Simulation summary

r2SCAN+rVV10 run on Cd14SnTe16 in I-42m, no. 121, (111) surface (remark: may be polar) finished: surface formation energy = 0.39 J/m2
r2SCAN+rVV10 run on Br3OTa in P4_2/mnm, no. 136, (110) surface finished: surface formation energy = 0.12 J/m2
DFT (r2SCAN) run on OTi3 in P6_222, no. 180, (11-22) surface finished: surface formation energy = 2.20 J/m2
DFT (r2SCAN) run on CuLi3Mg4Mo12Na12O48 in R-3, no. 148, (10-11) surface finished: surface formation energy = 0.56 J/m2
DFT (r2SCAN) run on CuGaSr in P2_13, no. 198, (221) surface finished: surface formation energy = 0.93 J/m2
r2SCAN+rVV10 run on B4Li3N4 in Immm, no. 71, (001) surface finished: surface formation energy = 0.72 J/m2
r2SCAN+rVV10 run on Ba2In2Se5 in Pna2_1, no. 33, (100) surface, same facet, different termination finished: surface formation energy = 0.53 J/m2
DFT (r2SCAN) run on Co4Si in P-1, (001) surface finished: surface formation energy = 1.86 J/m2
r2SCAN+rVV10 run on Nb3Mo18Tc4S47 in Cm, (001) surface finished: surface formation energy = 0.21 J/m2
DFT (r2SCAN) run on C2TiW in P6_3/mmc, no. 194, (20-21) surface finished: surface formation energy = 3.16 J/m2
DFT (r2SCAN) run on CGe7In8O28 in Cm, no. 8, (010) surface finished: surface formation energy = 1.25 J/m2
DFT (r2SCAN) run on Ca6HfO32Sc15Th2 in Pm, no. 6, (10-1) surface finished: surface formation energy = 1.28 J/m2
r2SCAN+rVV10 run on Al5Sb3Te3 in I2_12_12_1, no. 24, (210) surface finished: surface formation energy = 0.62 J/m2
DFT (r2SCAN) run on η2-AlCu, (31-3) surface finished: surface formation energy = 1.41 J/m2
DFT (r2SCAN) run on AgBa2P in R-3m, no. 166, (10-14) surface finished: surface formation energy = 0.34 J/m2
DFT (r2SCAN) run on AuLiO2 in P4_2/mmc, no. 131, (001) surface (remark: may be polar) finished: surface formation energy = 2.21 J/m2
DFT (r2SCAN) run on Ba2NO5ScW in I4mm, no. 107, (001) surface (remark: may be polar) finished: surface formation energy = 1.18 J/m2
DFT (r2SCAN) run on MgRh2Zr in P6_3/mmc, no. 194, (20-23) surface finished: surface formation energy = 1.64 J/m2
DFT (r2SCAN) run on hcp Fe, (11-20) surface (remark: perhaps lowered by a distortion) finished: surface formation energy = 1.61 J/m2 [experiment: Fe (phase not stated): mean surface energy = 2.08 J/m² (at melting point)]
DFT (r2SCAN) run on H6MgS14Sc8Se2 in C2, no. 5, (010) surface finished: surface formation energy = 0.45 J/m2
r2SCAN+rVV10 run on DyRbSe2 in R-3m, no. 166, (10-17) surface finished: surface formation energy = 0.53 J/m2
DFT (r2SCAN) run on Zr5Ge3Te in C2/c, (100) surface finished: surface formation energy = 0.49 J/m2
DFT (r2SCAN) run on Ni2ThY2 in Immm, no. 71, (013) surface, spin-unpolarized finished: surface formation energy = 1.13 J/m2
r2SCAN+U+rVV10 run on inverse spinel CuGa2O4 in Imma, no. 74, (103) surface finished: surface formation energy = 1.64 J/m2
DFT (r2SCAN) run on MoTe in P6_3/m, no. 176, (12-30) surface finished: surface formation energy = 0.05 J/m2
DFT (r2SCAN) run on C6CsN6RuSc in F-43m, no. 216, (100) surface finished: surface formation energy = 0.59 J/m2
DFT (r2SCAN) run on Ga2La4O9 in P2_1/c, no. 14, (11-1) surface finished: surface formation energy = 1.00 J/m2
DFT (r2SCAN) run on MgNiO6Y2 in P2_1/c, no. 14, (11-2) surface, spin-unpolarized finished: surface formation energy = 1.58 J/m2
DFT-PBEsol run on Na9O3(PO4) in P-4m2, (210) surface (remark: perhaps lowered by a distortion) finished: surface formation energy = 0.03 J/m2
DFT (r2SCAN) run on As6BiGa9Ge2 in C2, no. 5, (100) surface finished: surface formation energy = 0.53 J/m2
DFT (r2SCAN) run on TbIr3B2 in P6/mmm, (30-31) surface finished: surface formation energy = 2.14 J/m2
DFT (r2SCAN) run on AcNiRu in Imma, no. 74, (101) surface finished: surface formation energy = 1.00 J/m2